Calculated properties

Q: What does r2SCAN meta-GGA give for orthorhombic TaTi₃ (space group Pmm2)?
A: The tantalum electric field gradient (V_zz) is 9.40 ×10²¹ V/m², the Ta quadrupolar asymmetry parameter η_Q is 0.26, the absolute value of the nuclear quadrupole coupling constant of tantalum is 721 MHz and the Ta NQR frequency ν_NQR (highest line) is 153 MHz.

Task: estimate the r2SCAN meta-GGA result for tetragonal InZn₄Sc₅ (space group P4/mmm).
Answer: indium electric field gradient (V_zz) -7.79 ×10²¹ V/m², In quadrupolar asymmetry parameter η_Q 0.00, absolute value of the nuclear quadrupole coupling constant of indium 145 MHz and In NQR frequency ν_NQR (highest line) 24.2 MHz

Task: estimate the r2SCAN meta-GGA result for orthorhombic SnAg₂EuS₄ (space group I222).
Answer: tin electric field gradient (V_zz) 0.62 ×10²¹ V/m², Sn quadrupolar asymmetry parameter η_Q 0.16, sulfur electric field gradient (V_zz) 11.0 ×10²¹ V/m², S quadrupolar asymmetry parameter η_Q 0.61, absolute value of the nuclear quadrupole coupling constant of sulfur 18.5 MHz and S NQR frequency ν_NQR (highest line) 9.83 MHz

Task: estimate the r2SCAN+rVV10 result for triclinic C₁₃H₉N₂O₃ReS (space group P-1).
Answer: rhenium electric field gradient (V_zz) 4.28 ×10²¹ V/m², Re quadrupolar asymmetry parameter η_Q 0.91, absolute value of the nuclear quadrupole coupling constant of rhenium 201 MHz, Re NQR frequency ν_NQR (highest line) 53.8 MHz, sulfur electric field gradient (V_zz) 17.1 ×10²¹ V/m² and S quadrupolar asymmetry parameter η_Q 0.79